DFT results

[In(C₄H₅NO₄)(H₂O)₄]⁺(aq), capped trigonal prismatic, singlet, ligand bound by 1 amine N and 2 carboxyl O; ligand, in any protonation state: iminodiacetate | B3LYP-D4/C-PCM with 12 explicit outer waters | average In–O bond distance for coordinated carboxy groups: 2.223 angstrom | avg. d(In–N_amine): 2.386 angstrom | ⟨r(In–OH2)⟩: 2.252 angstrom | H-bond count with outer waters (solute as donor): 8 | number of H-bonds accepted from outer-shell waters: 3
[In(C₂H₃O₂)(H₂O)₅]²⁺ in aqueous solution, capped trigonal prismatic, singlet, ligand bound by 2 carboxyl O; ligand, in any protonation state: acetate | B3LYP-D4/C-PCM with 12 explicit outer waters | average In–O bond distance for coordinated carboxy groups: 2.327 angstrom | ⟨r(In–OH2)⟩: 2.234 angstrom | H-bond count with outer waters (solute as donor): 10 | number of H-bonds accepted from outer-shell waters: 2
neutral complex [In(C₆H₆NO₆)(H₂O)₃] in water, capped octahedral, singlet, ligand bound by 1 amine N and 3 carboxyl O; ligand, in any protonation state: nitrilotriacetate | B3LYP-D4/C-PCM with 12 explicit outer waters | average In–O bond distance for coordinated carboxy groups: 2.197 angstrom | avg. d(In–N_amine): 2.447 angstrom | ⟨r(In–OH2)⟩: 2.269 angstrom | H-bond count with outer waters (solute as donor): 6 | number of H-bonds accepted from outer-shell waters: 7
[In(C₃H₅O₃)(H₂O)₄]²⁺ in aqueous solution, octahedral, singlet, ligand bound by 1 alcohol OH and 1 carboxyl O, protonated at coordinated alcohol O; ligand, in any protonation state: L-lactate | B3LYP-D4/C-PCM with 12 explicit outer waters | average In–O bond distance for coordinated carboxy groups: 2.168 angstrom | mean bond length from In to the ligand's alcohol OH: 2.207 Å | ⟨r(In–OH2)⟩: 2.192 angstrom | H-bond count with outer waters (solute as donor): 9 | number of H-bonds accepted from outer-shell waters: 2